At the r2SCAN+rVV10 level, the short-circuited W(110)/Pca2_1-Hf0.5Zr0.5O2(001)/W(110) heterostructure (8 cation planes thick, ordered alloy, bcc W strained to fit the film, single domain, polarization counted from cubic fluorite, with Ge in place of all the outermost cations at its top interface, polarized toward the top interface) (remark: not checked against measurements; an interface reacted) shows a Φn(top interface) − Φn(stoichiometric top interface) of -0.69 eV.

According to LDA on r2SCAN+rVV10 geometries, a short-circuited metal-ferroelectric-metal capacitor of P4mm PbTiO3(001) with SrO-terminated SrRuO3(001) as the metal (17 cation planes thick, ending in TiO2, cubic perovskite SrRuO3 strained to fit the film, abrupt single-domain model, with Nb in place of all the outermost cations at its top interface, polarized away from the top interface, reached by spontaneous reversal from the opposite polarity) (remark: not checked against measurements; sensitive to the k-mesh; carriers spilled into the film in r2SCAN+rVV10, so barriers and fields reflect a pinned band edge, not the interface; electrons in the film probably pin an interface's barrier; sensitive to spin in the reference capacitor; a band edge is near the Fermi level in r2SCAN+rVV10, so carriers may spill into the film in the reference capacitor) has a shift of the top interface's electron barrier from the stoichiometric interface's (with the stoichiometric capacitor polarized the opposite way) of 0.40 eV.

According to PBEsol on r2SCAN+rVV10 geometries, a shorted capacitor of polar (Pca21) Hf0.5Zr0.5O2 (111) between Ru(0001) electrodes (6 cation planes thick, ordered alloy, hcp Ru strained to fit the film, abrupt single-domain model, polarization counted from cubic fluorite, with Mg in place of all the outermost cations and 1 O removed for each outermost cation at its top interface, polarized away from the top interface) (remark: not checked against measurements) has a Φn(top interface) − Φn(stoichiometric top interface) of 0.99 eV.

According to RPBE on r2SCAN+rVV10 geometries, the short-circuited Mo(110)/Pca2_1-ZrO2(001)/Mo(110) heterostructure (8 cation planes thick, bcc Mo strained to fit the film, abrupt single-domain model, polarization counted from cubic fluorite, with 1 O removed for each outermost cation at its top interface, polarized toward the top interface) (remark: not checked against measurements) has a Φn(top interface) − Φn(stoichiometric top interface) of -0.85 eV.

According to LDA on r2SCAN+rVV10 geometries, the short-circuited Mo(110)/Pca2_1-Hf0.5Zr0.5O2(001)/Mo(110) heterostructure (8 cation planes thick, ordered alloy, bcc Mo strained to fit the film, single domain, polarization counted from cubic fluorite, with Ge in place of all the outermost cations at its top interface, polarized away from the top interface) (remark: not checked against measurements; an interface reacted; the film became distorted at an interface) has a Φn(top interface) − Φn(stoichiometric top interface) of 1.09 eV.

At the TASK on r2SCAN+rVV10 geometries level, a shorted capacitor of polar (Pca21) ZrO2 (001) between W(110) electrodes (8 cation planes thick, bcc W strained to fit the film, abrupt single-domain model, polarization counted from cubic fluorite, with 1/2 O added for each outermost cation at its top interface, polarized away from the top interface) (remark: not checked against measurements) shows a Φn(top interface) − Φn(stoichiometric top interface) of -0.07 eV.

According to LDA on r2SCAN+rVV10 geometries, the Pt(111)/w-Al0.67Sc0.33N(0001)/Pt(111) capacitor in short circuit (8 cation planes thick, ordered alloy with zigzag chains of the rarer cation, fcc Pt strained to fit the film, abrupt single-domain model, with Hf in place of all the outermost cations at its top interface, polarized toward the top interface) (remark: not checked against measurements) has a Φn(top interface) − Φn(stoichiometric top interface) of -1.12 eV.

At the PBEsol on r2SCAN+rVV10 geometries level, the Pt(111)/w-AlN(0001)/Pt(111) capacitor in short circuit (8 cation planes thick, fcc Pt strained to fit the film, abrupt single-domain model, with 1/3 N removed and 1/3 O added for each outermost cation at its top interface, polarized toward the top interface) (remark: not checked against measurements; an electrode reconstructed; an electrode reconstructed in the reference capacitor) shows a Φn(top interface) − Φn(stoichiometric top interface) of -0.70 eV.

According to PBEsol on r2SCAN+rVV10 geometries, the W(110)/w-Al0.67Sc0.33N(0001)/W(110) capacitor in short circuit (8 cation planes thick, ordered alloy with zigzag chains of the rarer cation, bcc W strained to fit the film, abrupt single-domain model, with 1/3 N removed for each outermost cation at its top interface, polarized away from the top interface) (remark: not checked against measurements) has a Φn(top interface) − Φn(stoichiometric top interface) of -0.02 eV.

At the TASK on r2SCAN+rVV10 geometries level, an orthorhombic (Pca2_1) Hf0.5Zr0.5O2(001) ferroelectric capacitor with Ti-terminated TiN(111) electrodes at zero bias (8 cation planes thick, ordered alloy, rock-salt TiN strained to fit the film, abrupt single-domain model, polarization counted from cubic fluorite, with Ta in place of all the outermost cations and 1/2 O added for each outermost cation at its top interface, polarized away from the top interface) (remark: not checked against measurements; the film became distorted at an interface; the reference film became distorted at an interface) shows a Φn(top interface) − Φn(stoichiometric top interface) of 0.43 eV.

According to r2SCAN+rVV10, an orthorhombic (Pca2_1) Hf0.5Zr0.5O2(001) ferroelectric capacitor with O-terminated IrO2(100) electrodes at zero bias (8 cation planes thick, ordered alloy, rutile IrO2 strained to fit the film, abrupt single-domain model, polarization counted from cubic fluorite, with 1 O removed for each outermost cation at its top interface, polarized toward the top interface) (remark: not checked against measurements; some inner layers became tetragonal or distorted; an electrode reconstructed; the reference film became distorted at an interface) has a Φn(top interface) − Φn(stoichiometric top interface) of -0.13 eV.